First-principles data

Q: What does DFT (PBEsol) give for ordered FeGe2Se0.5Te2.5 (C2/m, no. 12)?
A: The formation enthalpy is 0.03 eV per atom.

Q: What does vdW-DF give for LiRuSe3 (R-3, no. 148) (remark: doubtful: it includes the strain energy of another functional's geometry)?
A: The formation enthalpy is -0.36 eV per atom.